According to r2SCAN and r2SCAN+rVV10, Re<sub>3</sub>Cs<sub>3</sub>S<sub>4</sub>I<sub>4</sub> (space group Fm-3m) has a highest polar longitudinal frequency of 403 cm-1.

According to r2SCAN, ordered Hg<sub>0.5</sub>Zn<sub>0.5</sub>S (space group Cm) has a highest polar longitudinal frequency of 328 cm-1.

At the r2SCAN level, V<sub>2</sub>BiYO<sub>8</sub> (space group I-4m2) shows a highest polar longitudinal frequency of 947 cm-1.

At the r2SCAN and r2SCAN+rVV10 level, titanium tetrafluoride (space group P-1) shows a highest polar longitudinal frequency of 850 cm-1.

According to PBEsol+U, double perovskite RhZnLa<sub>2</sub>O<sub>6</sub> has a highest polar longitudinal frequency of 628 cm-1.

According to r2SCAN and r2SCAN+rVV10, Sc<sub>2</sub>SrTe<sub>4</sub> (space group Pnma) has a highest polar longitudinal frequency of 258 cm-1.

At the r2SCAN level, calcium zirconium borate (space group R-3) shows a highest polar longitudinal frequency of 1392 cm-1.

According to r2SCAN and r2SCAN+rVV10, cesium hafnium iodide (space group Fm-3m) has a highest polar longitudinal frequency of 172 cm-1.

At the r2SCAN and HSE06 level, Pd<sub>2</sub>MgF<sub>8</sub> (space group C2/m) shows a highest polar longitudinal frequency of 667 cm-1.

At the r2SCAN and HSE06 level, ZnMg<sub>14</sub>CuO<sub>16</sub> (space group P4/mmm) shows a highest polar longitudinal frequency of 704 cm-1.

According to r2SCAN, Lu<sub>2</sub>Ba<sub>2</sub>O<sub>5</sub> (space group Ima2) has a highest polar longitudinal frequency of 657 cm-1.

At the r2SCAN level, Ho<sub>2</sub>ZnS<sub>2</sub>O<sub>14</sub>Te<sub>2</sub> (space group P-1) shows a highest polar longitudinal frequency of 1229 cm-1.

At the r2SCAN level, BaAlSi4O3N5 (space group Cmc21) shows a highest polar longitudinal frequency of 1193 cm-1.

According to r2SCAN+rVV10 and HSE06, C<sub>22</sub>H<sub>24</sub>CuN<sub>4</sub>O<sub>4</sub> (space group P-1) has a highest polar longitudinal frequency of 3252 cm-1.

At the r2SCAN level, In<sub>2</sub>AgSbO<sub>6</sub> (space group R3) shows a highest polar longitudinal frequency of 663 cm-1.

At the r2SCAN level, Y11Nb3O24 (space group P1) shows a highest polar longitudinal frequency of 789 cm-1.

At the r2SCAN and r2SCAN+rVV10 level, orthorhombic CaCl2 (space group Pnnm) shows a highest polar longitudinal frequency of 325 cm-1.

At the r2SCAN+U and HSE06 level, W<sub>2</sub>MgBa<sub>3</sub>O<sub>9</sub> (space group C2) shows a highest polar longitudinal frequency of 789 cm-1.

At the r2SCAN level, calcium fluoride (space group P4<sub>2</sub>/mnm) shows a highest polar longitudinal frequency of 504 cm-1. As measured, CaF2 (cubic, Fm-3m) has a zone-centre LO phonon of 482 cm⁻¹ (298 K).

According to r2SCAN, atacamite-type Cd<sub>2</sub>O<sub>3</sub>H<sub>3</sub>Cl has a highest polar longitudinal frequency of 3765 cm-1.

According to r2SCAN and r2SCAN+rVV10, cesium selenocyanate (space group Pnma) has a highest polar longitudinal frequency of 2106 cm-1.

At the r2SCAN and r2SCAN+rVV10 level, KTlBr4 (space group Pnna) shows a highest polar longitudinal frequency of 210 cm-1.

At the r2SCAN and r2SCAN+rVV10 level, CdC<sub>5</sub>ONH<sub>5</sub>Cl<sub>2</sub> (space group C2/c) shows a highest polar longitudinal frequency of 3490 cm-1.

According to r2SCAN, Co<sub>5</sub>Nb<sub>4</sub>As<sub>5</sub> (space group I-4) has a highest polar longitudinal frequency of 345 cm-1.